First-principles data

BaSn2O3 in Pnna by r2SCAN shifted to the HSE06 gap → static index of refraction (electronic only) 2.33, high-frequency dielectric constant 5.41, n at 589 nm 2.70, double refraction at long wavelengths 0.057, Δn at 589 nm 0.225, E_onset (direct absorption, α = 1/μm) 1.96 eV
sodium barium actinium telluride (NaBa₂AcTe₄) in P2/m by r2SCAN+rVV10 shifted to the HSE06 gap → static index of refraction (electronic only) 2.42, high-frequency dielectric constant 5.83, n at 589 nm 2.67, double refraction at long wavelengths 0.060, Δn at 589 nm 0.090, E_onset (direct absorption, α = 1/μm) 2.52 eV
lithium manganese iron oxide (LiMnFeO₄) in Imma by r2SCAN+U shifted to the HSE06 gap → static index of refraction (electronic only) 2.22, high-frequency dielectric constant 4.94, n at 589 nm 2.34, double refraction at long wavelengths 0.094, Δn at 589 nm 0.113, E_onset (direct absorption, α = 1/μm) 3.57 eV
CoO₉P₃ in P-1 by r2SCAN+U shifted to the HSE06 gap → static index of refraction (electronic only) 1.76, high-frequency dielectric constant 3.11, n at 589 nm 1.86, double refraction at long wavelengths 0.250, Δn at 589 nm 0.415, E_onset (direct absorption, α = 1/μm) 2.73 eV
At₄Au₂Cd in I-42m by r2SCAN+rVV10 shifted to the HSE06 gap → static index of refraction (electronic only) 2.78, high-frequency dielectric constant 7.70, n at 589 nm 2.89, double refraction at long wavelengths 0.118, Δn at 589 nm 0.019, E_onset (direct absorption, α = 1/μm) 0.90 eV
Na4TlF5 in C2/m by r2SCAN shifted to the HSE06 gap → static index of refraction (electronic only) 1.60, high-frequency dielectric constant 2.57, n at 589 nm 1.65, double refraction at long wavelengths 0.122, Δn at 589 nm 0.175, ν_d 17
Cu₂F₂O in Fddd by r2SCAN shifted to the HSE06 gap → static index of refraction (electronic only) 1.69, high-frequency dielectric constant 2.87, n at 589 nm 1.74, double refraction at long wavelengths 0.164, Δn at 589 nm 0.186, ν_d 20
rubidium lithium plutonium oxide (RbLiPuO₃) in P2₁/m by r2SCAN shifted to the HSE06 gap → static index of refraction (electronic only) 1.86, high-frequency dielectric constant 3.47, n at 589 nm 1.93, double refraction at long wavelengths 0.240, Δn at 589 nm 0.321, ν_d 11